Within LDA, an As-for-S substitution (next to 1 Sb) in triclinic Rb2Ba3Cu2Sb2S10 [P-1] (on 1 of 20 sublattice sites) (remark: doubtful: it includes the strain energy of another functional's geometry) is found to have a substitution energy of 2.85 eV.

A Pb-for-In substitution (site 2 of 3) in hexagonal Pt3In2 [P63/mmc] (on 1 of 16 sublattice sites) was studied in GGA-PBEsol, where its substitution energy equals 1.02 eV.

A Zr-for-Hf substitution (site 1 of 3) in orthorhombic Hf5Zn [Cmmm] (on 1 of 30 sublattice sites) was studied in r²SCAN, where its substitution energy equals -0.14 eV.

An In-for-P substitution in orthorhombic Mg2PN3 [Cmc21] (on 1 of 8 sublattice sites) was studied in HSE06 (remark: doubtful: it includes the strain energy of another functional's geometry), where its substitution energy equals 8.26 eV.

Within GGA-PBEsol, As substituting for N (site 2 of 2) in LiCaGaN2 [P21/c] (1 in 16) is found to have a substitution energy of 2.23 eV.

Within MACE-MPA-0+D3(BJ) (machine-learned potential), a vanadium-for-Pt substitution in trigonal Zr2PtS6 [P-3m1] (on 1 of 4 sublattice sites) is found to have a substitution energy of -0.60 eV.

An In-for-Ge substitution (4-fold site) in tetragonal Sr2Pt4AlGe3 [P-4m2] (on 1 of 12 sublattice sites) was studied in GGA-PBEsol, where its substitution energy equals 0.42 eV.

A Sc-for-Hf substitution in tetragonal HfPd2Ag [P4/mmm] (on 1 of 8 sublattice sites) was studied in GGA-PBEsol, where its substitution energy equals -0.40 eV.

A Te-for-Al substitution in chalcopyrite AgAlS2 (on 1 of 10 sublattice sites) was studied in WC (remark: doubtful: it includes the strain energy of another functional's geometry), where its substitution energy equals 4.56 eV.

A Zr-for-Y substitution in trigonal Mg3Y3RhCuZn [P3] (on 1 of 9 sublattice sites) was studied in HSE06, where its substitution energy equals 0.53 eV.

Within r²SCAN+D3(BJ)-ATM, a P-for-O substitution (next to 4 Y) in rhombohedral Y6MoO12 [R-3] (on 1 of 36 sublattice sites) (remark: doubtful: it includes the strain energy of another functional's geometry) is found to have a substitution energy of 7.92 eV.

A Cd-for-Zn substitution in monoclinic SrZnOTe [P21] (on 1 of 8 sublattice sites) was studied in GGA-PBEsol, where its substitution energy equals 0.42 eV.